Formula	Case	Method	Remark	Shortest Ga-S distance (Ga with 4 neighbors) [Å]	Longest Ga-S distance (Ga with 4 neighbors) [Å]	Shortest Ga-S distance (Ga with 6 neighbors) [Å]	Longest Ga-S distance (Ga with 6 neighbors) [Å]
an α-In2Se3-type monolayer of Ga2S3	at -2% biaxial strain, relaxed from a polar start, fourfold metal below and sixfold above	r²SCAN+rVV10	not checked against measurements	2.19	2.30	2.34	2.56